Simulation summary

C40 TaSi2 (P6222), (10-11) surface, ending in half a plane of Si over Si; DFT-r2SCAN; scalar surface stress ½ Tr f (positive if tensile) 2.5 N/m
ordered Cd₀.₂Zn₀.₈Te₀.₈Se₀.₂ (No. 44), H in an interstitial position; DFT-HSE06; E(+1/-1) - E_VBM 1.17 eV; E_CBM - E(+1/-1) 0.85 eV
SbTe₂ (No. 164); r²SCAN+rVV10; E_exf per unit area 22.0 meV Å⁻²; energy cost per atom of exfoliating a layer 108 meV atom⁻¹; exfoliation energy from a more stable stacking 23.9 meV Å⁻²; monolayer density of states at the Fermi level 0.63 per eV per atom; work function of the layer 5.19 eV
ordered Cd₀.₁₂₅Zn₀.₈₇₅Se (No. 216), native Se interstitial; DFT-HSE06; E(+1/0) - E_VBM 0.37 eV; E_CBM - E(+1/0) 1.85 eV
brannerite-type V₂ZnO₆, native Zn interstitial; r²SCAN with HSE06 band edges (remark: further charges may be stable); E(+2/+1) - E_VBM 2.50 eV; E_CBM - E(+2/+1) 1.32 eV
In₆TeO₁₂ (No. 148), In vacancy defect, growth conditions most conducive to defect formation; r²SCAN with HSE06 band edges (remark: further charges may be stable); defect formation energy at the valence band maximum (q = -3) 11.67 eV
Bi3B5O12 (Pnma), interstitial H; DD-RSH-CAM; E(+1/-1) - E_VBM 4.21 eV; E_CBM - E(+1/-1) 1.70 eV
Cd₂K₃SbO₆ (No. 12), Cd vacancy defect; r²SCAN with HSE06 band edges; E(-1/-2) - E_VBM 1.52 eV; E_CBM - E(-1/-2) 1.81 eV
CaSn(BO3)2 (R-3), (0001) surface, ending in half a plane of Ca over BO3; DFT-r2SCAN; outward shift δz of outer Ca atoms with respect to mid-slab -0.57 Å
RbSO₂F(10-1) (No. 11), S termination above 2 O, from the bulk band edges; DFT-HSE06; electron affinity χ 1.61 eV
Pd₀.₂₅Ge₀.₇₅S (No. 62), chemically disordered alloy; r²SCAN+rVV10 (remark: The cell didn't keep the structure that is given, since its atoms moved up to 1.0 Å from their sites, so its values are those of a distorted form); average volume per atom 19.9 Å3/atom
GaMg₂Li (No. 225), dilute Pd impurity; DFT-r2SCAN (remark: it replaces Ga; with a chemical potential of -0.6 eV for the replaced atom); heat of solution with respect to the pure elemental solute -2.21 eV
HgCu₂GeSe₂S₂ (No. 5), Pm substitutional on Hg; DFT-HSE06 (remark: 4f levels left out); E(+1/0) - E_VBM 0.76 eV; E_CBM - E(+1/0) 0.00 eV
CdTe, Cl substitutional on Te adjacent to a Cl substitutional on Te; DFT-HSE06 (remark: the host may rearrange around Cl_Te–Cl_Te(0); shallow levels aren't counted); lowest stable charge state 0 e
Sn₂ZnBeAs₄(001) (No. 82), a half layer of As termination above BeSn, from the bulk band edges; DFT-HSE06; electron affinity χ 4.17 eV
AgLaCaTe₃ (No. 11), Pm substitutional on Ca; DFT-HSE06 (remark: 4f levels left out); E(+1/0) - E_VBM 1.23 eV; E_CBM - E(+1/0) 0.03 eV
ZrO2, Cr migration by the interstitial mechanism, monoclinic, charge +3, unpaired electrons: 3; DFT-HSE06 (remark: this method missed its lab check); diffusion barrier along [1 0 1] 2.21 eV
VCu₃Te₂Se₂(021) (No. 35), V termination above Se, from the bulk band edges; DFT-HSE06; VBM depth below vacuum 4.26 eV
CdMg₂SeS₂ (No. 36), Se vacancy defect; r²SCAN+rVV10 with HSE06 band edges; zero-phonon line for hole capture in charge state +1 1.96 eV; lattice relaxation energy for hole capture by the +1 charge state 1.29 eV; ⟨ħω⟩ (h⁺ capture, initial q = +1) 18 meV; lower bound to the Huang-Rhys S factor for hole capture at a centre in charge state +1 70.8; crossing-point barrier for nonradiative multiphonon hole capture by the center in charge state +1 0.09 eV; PL peak position for radiative hole capture by the +1 charge state 0.67 eV
alpha-Ti₄Bi₂O₁₁, Ti vacancy defect, 8f lattice site located at 0.15, 0.26, 0.02; r²SCAN with HSE06 band edges (remark: further charges may be stable); FWHM at 300 K of the luminescence from electron capture by a centre of charge +1 0.74 eV
corundum (Al₂O₃), Ti substitutional on Al adjacent to a Ge substitutional on Al; DFT-r2SCAN; E(d = 3.85 Å) − E(nearest pair) for q = +2 (lowest found) -0.01 eV
C8H16FeN4Na2O4S2 (P21/c), (100) surface, ending in H0.5O0.5 (out of HON) over 0.5 H (out of 2 H), half a plane of Na, 1.5 H (out of 2 H), H0.5O0.5N (out of HON) and H, from the bulk band edges; DFT-HSE06; electron affinity χ 0.90 eV
cinnabar (HgS), Li substitutional on Hg, growth conditions most conducive to defect formation; r²SCAN+rVV10 with HSE06 band edges (remark: further charges may be stable); defect formation enthalpy with the Fermi energy at midgap 0.46 eV
Mg₃Sb₂ (No. 164); r²SCAN+rVV10 with HSE06 band edges; p-type doping limit above the VBM -0.51 eV; n-type doping limit (E_CBM − EF) -0.31 eV
HfSiO₄ (No. 141), Ti substitutional on Hf adjacent to a B substitutional on Si; DFT-r2SCAN; binding energy for B_Si⁰ + Ti_Hf⁰ -> (B_Si-Ti_Hf)⁰ (positive means attraction) 0.05 eV; binding energy for B_Si⁻¹ + Ti_Hf⁰ -> (B_Si-Ti_Hf)⁻¹ (positive means attraction) 0.15 eV; binding energy for B_Si⁻¹ + Ti_Hf⁻¹ -> (B_Si-Ti_Hf)⁻² (positive means attraction) -0.32 eV; binding energy for B_Si⁻¹ + Ti_Hf⁻² -> (B_Si-Ti_Hf)⁻³ (positive means attraction) -0.42 eV
ordered SrSe₀.₇₅S₀.₂₅ (No. 123), native Se interstitial; r²SCAN+rVV10 with HSE06 band edges; unpaired electron count at charge +2 0.00; unpaired electron count at charge +1 1; unpaired electron count at charge 0 0.00; unpaired electron count at charge -2 0.00
Y₂Mo₁.₇₅Ti₀.₂₅O₇ (No. 88), chemically disordered alloy; DFT-HSE06; computed band-gap energy 1.13 eV
Ba2NdSbO6 (R-3), Sb on Nd's site, in the growth that favours it most; r²SCAN with HSE06 band edges; defect formation energy at the valence band maximum (q = -4) 18.81 eV
Au₃SbS₃ (No. 161), H in an interstitial position, growth conditions most conducive to defect formation; r²SCAN with HSE06 band edges; defect formation energy at the valence band maximum (q = +1) 0.14 eV; defect formation energy at the valence band maximum (q = 0) 1.60 eV; defect formation energy at the valence band maximum (q = -1) 3.22 eV
LaHPo (No. 187), La vacancy defect; r²SCAN with HSE06 band edges; unpaired electron count at charge +2 1; unpaired electron count at charge +1 0.00; unpaired electron count at charge -1 0.00; unpaired electron count at charge -3 0.00
RbC₂N₇O₆(100) (No. 2), a half layer of O termination above O; DFT-r2SCAN; surface energy σ 0.10 J/m^2
kravtsovite (Ag₂PdS), (110)-oriented surface, Ag termination above S, Ag and 2 Pd; DFT-r2SCAN; work function 4.17 eV